formula; symmetry; case; functional; remark; result
α-quartz SiO2; P3221; C on Si's site next to F on O's site, charge 0, spin 1/2, about C1 symmetry, nucleus: O with 2 Si at 1.61 Å, 3.76 Å from the atom with the most spin; DD-PBE0 on HSE06 geometries; -; "isotropic hyperfine interaction with the oxygen-17 nucleus -5.06 MHz; ¹⁷O anisotropic HFCC A_aniso (A∥ = A_iso + 2A_aniso) -0.47 MHz; ¹⁷O quadrupole coupling constant -5.65 MHz; atomic spin population (Voronoi partitioning) 0.003 electrons"
Ru(dmbd)(CO)3 adsorbed on Ru(10-15); -; dmbd: 2,3-dimethylbutadiene; optB88-vdW//rev-vdW-DF2; the same calculation in rev-vdW-DF2 missed its lab check; "adsorption energy E_ads (negative = bound) -3.84 eV; ΔE_form (ref. Ru(s), CH₄(g), H₂O(g), H₂(g)) 7.02 eV"